First-principles data

YSc3Ir4 [P4/mmm] was studied in r2SCAN meta-GGA, where its plasma frequency ω_p equals 4.86 eV, its root mean square (RMS) electron velocity on the Fermi surface equals 7.47 ×10⁵ m/s, its product of electrical resistivity ρ and carrier mean free path λ equals 16.9 ×10⁻¹⁶ Ω m², its min. plasma freq. equals 4.09 eV, its maximum plasma frequency equals 6.11 eV and its electrical resistivity times electron mean free path (ρ·λ) for transport along the best axis equals 9.51 ×10⁻¹⁶ Ω m².

BaMg4Sn8 [I4/mmm] was studied in r2SCAN meta-GGA, where its width of the hyperbolic region equals 0.00 eV and its absorptive part ε_2 of the interband dielectric function averaged from 800 to 2500 nm equals 68.

Within r2SCAN meta-GGA, GaCu2NiLa [Imm2] is found to have an electronic DOS at the Fermi energy of 0.51 per eV per atom.

Within r2SCAN meta-GGA, BaOHCl [Pnma] is found to have a per-atom electron population of the occupied Cl(3p) states of 5.8 and a centre of gravity of the occupied Cl 3p states with respect to the top of the valence band of -1.33 eV.

Ga6RuCa2 [P-3m1] was studied in r2SCAN meta-GGA, where its Ca 3d projected DOS at the Fermi level (states/eV per Ca atom) equals 0.15, its Ru 4d projected DOS at the Fermi level (states/eV per Ru atom) equals 0.69, its Ga 4s projected DOS at the Fermi level (states/eV per Ga atom) equals 0.029 and its Ga 4p projected DOS at the Fermi level (states/eV per Ga atom) equals 0.24.

Within r2SCAN meta-GGA, V10Ge3Si3 [Fmm2] is found to have an elastic tensor component C11 of 332 GPa, an elastic tensor component C12 of 57.2 GPa, an elastic tensor component C13 of 60.9 GPa, an elastic tensor component C22 of 338 GPa, an elastic tensor component C23 of 83.3 GPa and an elastic tensor component C33 of 333 GPa.

Sc2CaTe4 [Cmcm] was studied in r²SCAN+rVV10, where its closest Sc–Te contact distance equals 2.85 Å and its closest Ca–Te contact distance equals 3.11 Å.

Within r²SCAN+rVV10, KRbSiSeS2 [C2/m] is found to have a ΔH_f of -1.3 eV/atom.